First-principles data

1. rhombohedral AlVFe<sub>2</sub> in No. 160, neutral iron vacancy, in the iron-rich limit: r2SCAN meta-GGA defect formation enthalpy ΔH<sub>f</sub> 1.5 eV
2. Ni3Al9O16 in P1: r2SCAN meta-GGA shear modulus G 75 GPa, Young's modulus E 201 GPa
3. triclinic Al<sub>2</sub>O<sub>5</sub>Te in No. 2: a fit to the RPA's screening (on r2SCAN's bands) screening parameter μ 1.38 Å⁻¹
4. monoclinic AlLaSr<sub>2</sub>O<sub>5</sub> in No. 5: an estimate of Ce³⁺'s light (r2SCAN+U ΔSCF and a learned potential's force constants) estimated Stokes shift for trivalent cerium 0.36 eV, estimated PL linewidth of each Ce(III) doublet component at room temperature 246 meV
5. monoclinic Bi<sub>3</sub>LiO<sub>8</sub> in No. 3: r2SCAN meta-GGA formation energy from the elements -1.0 eV/atom
6. NbPtAl in F-43m: r2SCAN meta-GGA mean atomic volume 18 Å^3/atom
7. Li2HoYTe4 in P2/m, (10-1) surface: r2SCAN meta-GGA specific surface energy 0.4 J/m²
8. tetragonal Co<sub>4</sub>Ge<sub>5</sub> in No. 116: r2SCAN meta-GGA mean atomic volume 14 Å^3/atom
9. Mg2Ti3O8 in P63mc: a fit to the RPA's screening (on r2SCAN's bands) screening parameter μ 1.40 Å⁻¹
10. monoclinic Ga<sub>7</sub>Co<sub>2</sub>Mg<sub>3</sub> in No. 15, (100) face, ISPIN = 1: r2SCAN meta-GGA vacuum work function 4.0 eV
11. orthorhombic BeSr<sub>2</sub>As<sub>2</sub> in No. 72: r2SCAN+rVV10 shear modulus G 33 GPa, Young's modulus E 83 GPa
12. monoclinic ordered Ba<sub>0.5</sub>Ca<sub>0.5</sub>CO<sub>3</sub> in No. 11: an estimate of Ce³⁺'s light (r2SCAN+U ΔSCF and a learned potential's force constants) estimated Stokes shift for trivalent cerium 0.18 eV, estimated PL linewidth of each Ce(III) doublet component at room temperature 175 meV